Cs2Ac2IrO7 (R-3c, No. 167) by DFT (r2SCAN) → nearest-neighbour bond length d(Ir–O) 1.94 Å, nearest-neighbour bond length d(Ac–O) 2.43 Å, nearest-neighbour bond length d(Cs–O) 2.95 Å